When Sr2Au4Ge3Bi (space group P-4m2, no. 115) is calculated with r2SCAN, the theoretical density is 9.96 g/cm3.
We ran r2SCAN on Sr2RhPd3Sb4 (space group P-4m2) and found that its theoretical density is 7.75 g/cm3.
When La2Ir3ZnAs4 (space group P-4m2, no. 115) is calculated with r2SCAN, the theoretical density is 10.6 g/cm3.
When AuNb(PO4)2 (space group C2/m, no. 12) is calculated with r2SCAN, the theoretical density is 4.12 g/cm3.
When ordered Ba0.2Sr0.8 (space group C2/m, no. 12) is calculated with r2SCAN, the theoretical density is 2.78 g/cm3.
When ThCu2Sn2 (space group P4/nmm, no. 129) is calculated with r2SCAN, the theoretical density is 9.54 g/cm3.
When MgNb2O6 (space group P4_2/mnm, no. 136) is calculated with r2SCAN, the theoretical density is 4.95 g/cm3. As measured, MgNb2O6 (columbite, Pbcn) has a density of 5.04 g/cm³.
We ran r2SCAN on Ca2Au4ZnSn3 (space group P-4m2) and found that its theoretical density is 9.30 g/cm3.